DFT results

1. baddeleyite titania, external pressure of 6 GPa: PBEsol (remark: doubtful: it includes the strain energy of another functional's geometry) enthalpy relative to the fluorite structure -210.5 meV/atom